DFT results

According to r²SCAN, fluorite-type ScH₂ (Fm3̄m) has a r2SCAN-calculated λ × mean-squared phonon energy of 1564 meV² and a logarithmic moment ω_log of the Eliashberg spectral function at the r2SCAN level of 39.7 meV.

According to r²SCAN, antiperovskite InSc₃N has a magnetic moment per atom of 0.00 μ_B/atom.

At the phonons alone in PBEsol, at 300 K level, La2CCl (R-3m) shows an electron λ_mfp(300 K) of 6.0 nm.

At the r2SCAN+rVV10 level, rock-salt SnAs (Fm3̄m) shows a magnetic moment per atom of 0.00 μ_B/atom.